DFT results

Crystal  System  Method  Remark  Result
clean W(110) surface  reaction WF6 → WF5* + F* at a full inhibitor layer of acetylacetone (enol) (bound by Hacac → C5H7O2* + ½ H2; 2.7 per nm²), less one molecule per cell,, 1.48 nm² cell, gas at 10 Pa  transition-state theory on r2SCAN+rVV10  not checked against measurements; an unconfirmed saddle; with estimated vibrations  log10 of the net rate per site in s⁻¹, ignoring competing reactions (250 °C) 4.1; log10 of the net rate per site in s⁻¹, ignoring competing reactions (400 °C) 4.1; log10 of the net rate per site in s⁻¹, ignoring competing reactions (550 °C) 4.0
amorphous HfO2 with 6.7 OH per nm²  reaction O-H* + Hf(NMe2)4 → O-Hf(NMe2)3* + HNMe2 (Hf(NMe2)4 = tetrakis(dimethylamido)hafnium) at a full inhibitor layer of pinacolborane (bound by HBpin + H* → BC6H12O2* + H2; 3.3 per nm²), 1.19 nm² cell, gas at 10 Pa  transition-state theory on rev-vdW-DF2//r2SCAN+rVV10  not checked against measurements; from a constrained structure, not a true saddle; one patch of a glass that a learned potential made; the final products' energy is unknown; with estimated vibrations  log10 of the net rate per site in s⁻¹, ignoring competing reactions (150 °C) -80.9; log10 of the net rate per site in s⁻¹, ignoring competing reactions (250 °C) -66.5; log10 of the net rate per site in s⁻¹, ignoring competing reactions (350 °C) -56.6
pristine TiN(100)  reaction [C4H9S]* + TiI4 → I* + [C4H9S]TiI3 at a full inhibitor layer of butanethiol (bound by BuSH → C4H9S* + ½ H2; 5.6 per nm²), 1.78 nm² cell, gas at 10 Pa  transition-state theory on optB88-vdW//r2SCAN+rVV10  not checked against measurements; from a constrained structure, not a true saddle; its electronic state is in doubt; the final products' energy is unknown; the reference layer relaxed to a lower form; the top may be a constrained point on the way into the layer; with estimated vibrations  log10 of the net rate per site in s⁻¹, ignoring competing reactions (250 °C) -35.3; log10 of the net rate per site in s⁻¹, ignoring competing reactions (400 °C) -27.8; log10 of the net rate per site in s⁻¹, ignoring competing reactions (550 °C) -22.9
SiO2 (amorphous, 4.1 surface F per nm²)  reaction MoOCl4 → MoOCl3* + Cl*, 1.45 nm² cell, gas at 10 Pa  transition-state theory on rev-vdW-DF2//r2SCAN+rVV10  this method missed its lab check on sticking probabilities; one patch of a glass that a learned potential made; the slab has a lower form; with estimated vibrations  log10 of the net rate per site in s⁻¹, ignoring competing reactions (150 °C) -26.8; log10 of the net rate per site in s⁻¹, ignoring competing reactions (250 °C) -21.9; log10 of the net rate per site in s⁻¹, ignoring competing reactions (350 °C) -18.5; log10 of the net rate per site in s⁻¹, ignoring competing reactions (450 °C) -16.1
clean Ru(0001) surface  reaction Ru(C6H6)(chd) → Ru(chd)* + C6H6* (Ru(C6H6)(chd) = (benzene)(1,3-cyclohexadiene)ruthenium) at a full inhibitor layer of bis(dimethylamino)dimethylsilane (bound by SiMe2(NMe2)2 → SiC6H17N2* + ½ H2; 1.9 per nm²), 1.57 nm² cell, gas at 10 Pa  transition-state theory on r2SCAN+rVV10  not checked against measurements; from a constrained structure, not a true saddle; the inhibitors move aside, over an unknown barrier; the top may be a constrained point on the way into the layer; with estimated vibrations  log10 of the net rate per site in s⁻¹, ignoring competing reactions (150 °C) -9.7; log10 of the net rate per site in s⁻¹, ignoring competing reactions (250 °C) -8.3; log10 of the net rate per site in s⁻¹, ignoring competing reactions (350 °C) -7.3
clean Cu(111) surface  reaction Hf(MeCp)2Me2 → Hf(MeCp)2Me* + Me* (Hf(MeCp)2Me2 = dimethylbis(methylcyclopentadienyl)hafnium) at a full inhibitor layer of aniline (bound by aniline → C6H6N* + ½ H2; 5.4 per nm²), 1.48 nm² cell  r2SCAN+rVV10  not checked against measurements; a surface atom is drawn up, over an unknown barrier  reaction energy (from the separated reactants to the adsorbed products) 2.16 eV